Compound & Space group & Case & Theory & Remark & Result \\
\hline
Al5P3O3 & Pmm2 & - & SCAN & - & ΔH$_{f}$ -1.7 eV per atom \\
Sc$_{2}$GaN$_{3}$ & Pmmm & - & r2SCAN & - & volume per atom 11 Å³ per atom \\
Ta$_{3}$Cr & P4/mmm & +2% equibiaxial strain in (100) & PBEsol & without LO-TO splitting & highest Γ-point phonon frequency 250 cm^-1 \\
ordered Mg$_{0.75}$Zn$_{0.25}$O & P4/mmm & uniaxially strained by -3% along [100] & LDA & - & computed E$_{g}$^dir 3.783 eV \\
CuSnO$_{3}$ & Pnma & - & PBEsol & without LO-TO splitting & highest Γ-point phonon frequency 649 cm^-1 \\
Si$_{3}$Ge$_{2}$Sn & I-4m2 & uniaxially strained by +1.2% along [001] & PBEsol on HSE06 bands + SOC & - & Tr(μ$_{h}$)/3 at room temperature 4499 cm²/(V s); longitudinal hole mobility μ$_{h}$ (along the stress, T = 300 K) 4316 cm²/(V s); mean hole mobility transverse to the applied stress at room temperature 4591 cm²/(V s) \\
ordered Zn$_{0.5}$Cd$_{0.5}$Se & Cmmm & - & HSE06 & - & volumetric mass density 5.099 g/cm3; ⟨d$_{NN}$⟩ 2.515 Å; unit cell dimension a 9.948 Å; b lattice parameter 10.51 Å; c 4.185 Å; mean interatomic distance between cadmium and its 4 nearest neighbouring atoms 2.653 Å \\
FeAu2Cu & P4/mmm & - & r²SCAN+rVV10 & - & ΔH$_{f}$ 0.0 eV per atom \\
LuAu$_{4}$Sn & P6/mmm & - & PET-OMat-S (machine-learned potential) & - & volume per atom 21 Å³ per atom \\
ordered Cd$_{0.5}$Hg$_{0.5}$S & P3m1 & - & MS2 & - & volume per atom 26 Å³ per atom \\
CsRbCdMg2O4 & Cm & - & MACE-MPA-0+D3(BJ) (machine-learned potential) & - & ΔH$_{f}$ -1.9 eV per atom \\
In$_{3}$NAs$_{2}$ & P3m1 & -2% equibiaxial strain in (10-10) & MS0 & - & density of states within about 0.2 eV of the Fermi energy 0.093 states/eV per atom; energy difference ΔE with respect to the unstrained lattice 7.293 meV per atom; average in-plane normal stress (+ tensile, − compressive) -2.294 GPa \\